Simulation summary

1. L10 PdMn (P4/mmm), ε = +3% along [001], all other strain components zero: r2SCAN+SOC magnetic moment 0.00 μB per atom
2. In2Sr3As4 (C2/m): HSE06 hybrid DFT computed energy band gap 0.79 eV
3. Zr2SrKO6 (P4/mmm): HSE06 hybrid DFT E_f -2.87 eV per atom
4. GaV6Sb (Pm-3): r2SCAN meta-GGA E_f -0.23 eV per atom
5. CdAs2 (I4122), at 3 GPa: GLLB-SC computed smallest direct gap 1.236 eV
6. AuRbH2 (R-3m): DFT (PBEsol) Θ_D (elastic) 87.74 K
7. HgPbSSe (P6_3mc), under 1 GPa: HSE06 hybrid DFT computed energy band gap 1.14 eV
8. ordered Sr0.25Ca0.75S (P4/mmm): r2SCAN meta-GGA (remark: without LO-TO splitting) highest optical phonon frequency at Γ 290 cm^-1
9. InYN2 (Pmn2_1): DFT-LDA (remark: doubtful) hole conductivity effective mass (directional harmonic mean) 1.191 mₑ
10. Al2InP2Sb (Imm2): PET-OMat-S+D3(BJ) (machine-learned potential) bulk modulus 67 GPa
11. Na2MgSnSe4 (I-4), at 1 GPa: r2SCAN meta-GGA static relative permittivity 8.2
12. HgAgCuSiTe4 (I-4): HSE12 average volume per atom 29.7 A^3/atom
13. Na2Ga2SSe3 (C2): DFT (PBEsol) hole conductivity effective mass (directional harmonic mean) 0.492 mₑ, G_H 7.44 GPa, Young's modulus (Voigt–Reuss–Hill average) 20.64 GPa, polycrystalline Poisson's ratio ν (Hill average) 0.387, longitudinal acoustic velocity (polycrystalline average) 3.278 km/s
14. ordered Mg0.5Zn0.5O (P-4m2), +1% isotropic strain within the (001) plane: PET-OMat-S (machine-learned potential) lattice thermal conductivity at 300 K, averaged over x, y and z 28.46 W/m-K, basal-plane (⊥ c) lattice thermal conductivity at T = 300 K 32.68 W/m-K, κ_L along the c axis at 300 K 20.03 W/m-K, isotopically pure lattice thermal conductivity κ_pure at 300 K, averaged over x, y and z 30.30 W/m-K
15. ZrPt2S5Se (P3m1): rVV10 (remark: without LO-TO splitting) highest optical phonon frequency at Γ 328 cm^-1
16. B5P3AsSb (R3m), [1-100]–[0001] shear strain: +1.8%: PET-OMat-S (machine-learned potential) (remark: without LO-TO splitting) highest optical phonon frequency at Γ 779 cm^-1
17. HfZrTa2N4 (Pmm2): r2SCAN meta-GGA density of states within about 0.2 eV of the Fermi energy 0.289 states/eV per atom
18. Y4ScN5 (I4/m): PET-MAD-S 1.6 (machine-learned potential) minimum optical phonon frequency ω_min at the Γ point (imaginary modes negative) -59.47 cm^-1
19. AgAsSnS4 (Imma): PET-OMAD-S (machine-learned potential) (remark: without LO-TO splitting) highest optical phonon frequency at Γ 333 cm^-1
20. Ga5ZnHf2 (Cmmm): DFT (PBEsol) (remark: doubtful: the cell and its end members may not have kept one structure) ΔH_mix relative to HfGa3 (I4/mmm) and HfZn3 (I4/mmm) 22.35 meV atom⁻¹
21. VNb2Mo5 (I4/mmm): HSE06 hybrid DFT computed energy band gap 0.00 eV
22. In3Al2P4Sb (Imm2), +1.6% uniaxial strain along [100], other dimensions held: r2SCAN meta-GGA energy difference ΔE with respect to the unstrained lattice 2.500 meV atom⁻¹, uniaxial stress (tension positive) 1.963 GPa
23. ordered In0.6Ga0.4P0.8Sb0.2 (Cm): MACE-MPA-0 (machine-learned potential) (remark: without LO-TO splitting) highest optical phonon frequency at Γ 335 cm^-1
24. L12 Ir3V, under 3 GPa: HSE06 hybrid DFT computed energy band gap 0.00 eV
25. SrCu2O3 (Pmmn), -1.5% uniaxial strain along [001]: PBEsol+DMFT highest long-lived on-site d-electron moment in the paramagnetic (PM) phase 0.791 μ_B, largest equal-time local magnetic moment of any d shell 0.919 μ_B
26. LiBaScAs2 (I-4m2): MACE-MPA-0 (machine-learned potential) single-crystal elastic constant C44 11.59 GPa, polycrystalline Poisson's ratio ν (Hill average) 0.312, longitudinal acoustic velocity (polycrystalline average) 3.862 km/s, isotropic aggregate V_S 2.020 km/s, Θ_D (elastic) 229.5 K
27. PbAs2O6 (P-31m): DFT (PBEsol) minimum optical phonon frequency ω_min at the Γ point (imaginary modes negative) 84.69 cm^-1, lattice thermal conductivity at 300 K, averaged over x, y and z 7.198 W/m-K, basal-plane (⊥ c) lattice thermal conductivity at T = 300 K 9.387 W/m-K, κ_L along the c axis at 300 K 2.818 W/m-K, isotopically pure lattice thermal conductivity κ_pure at 300 K, averaged over x, y and z 7.213 W/m-K
28. HgCd3STe3 (R3m): HSE06 hybrid DFT E_f -0.53 eV per atom
29. NbTiPb2O6 (P4/mmm), +1% isotropic strain within the (001) plane: HISS density of states within about 0.2 eV of the Fermi energy 0.203 states/eV per atom, energy difference ΔE with respect to the unstrained lattice 3.042 meV atom⁻¹, average in-plane stress (σ_xx + σ_yy)/2 (tensile > 0) 3.878 GPa
30. MgHf2Rh (P4mm), at 6 GPa: HISS minimum optical phonon frequency ω_min at the Γ point (imaginary modes negative) 127.8 cm^-1
31. ordered BaGa0.5Al0.5 (R3m): optB88-vdW (remark: doubtful) average v_F 2.518 10⁵ m/s
32. ScZn2GaAl (Imm2): rMS-RPBEl density of states within about 0.2 eV of the Fermi energy 0.231 states/eV per atom